Calculated properties

[HSE06 on r2SCAN geometries] BAs (space group F-43m, No. 216), intrinsic Frank partial, Burgers vector 1/3⟨111⟩, line along ⟨110⟩, fault plane (111), core structure: 5/7 ring, with every atom fourfold, dipole array with cores 14 Å apart (remark: this method missed its lab check; the cell has little or no gap, so it may not be converged; an electronic state is unsure): highest filled level above the bulk valence band (over both cores, with a bulk gap of 1.84 eV) = 0.25 eV, lowest empty level above the bulk valence band (over both cores, with a bulk gap of 1.84 eV) = 0.57 eV
[LAK on r2SCAN geometries] InN (space group P6_3mc, No. 186), 30° Shockley partial dislocation on the basal plane, Burgers vector 1/3⟨1-100⟩, line along ⟨11-20⟩, glide plane (0001), core structure: glide set, unreconstructed, dipole array with cores 17 Å apart (remark: the same calculation in HSE06 missed its lab check; the cell has little or no gap, so it may not be converged; bands overlap or are partly filled): highest filled level above the bulk valence band (over both cores, with a bulk gap of 0.23 eV) = 0.88 eV, lowest empty level above the bulk valence band (over both cores, with a bulk gap of 0.23 eV) = 0.94 eV
[HSE06 on r2SCAN geometries] InAs (space group F-43m, No. 216), 90° Shockley partials, Burgers vector 1/6⟨112⟩, line along ⟨110⟩, glide plane (111), core structure: glide set, with the double-period reconstruction, dipole array with cores 21 Å apart (remark: this method missed its lab check): highest filled level above the bulk valence band (over both cores, with a bulk gap of 0.36 eV) = 0.25 eV, lowest empty level above the bulk valence band (over both cores, with a bulk gap of 0.36 eV) = 0.54 eV
[HSE06 on r2SCAN geometries] GaSb (space group F-43m, No. 216), full screw dislocation, 1/2⟨110⟩ dislocation, line along ⟨110⟩, most stable core structure found, dipole array with a core–core distance of 21 Å (remark: this method missed its lab check): highest filled level above the bulk valence band (with a bulk gap of 0.78 eV) = 0.11 eV, lowest empty level above the bulk valence band (with a bulk gap of 0.78 eV) = 0.64 eV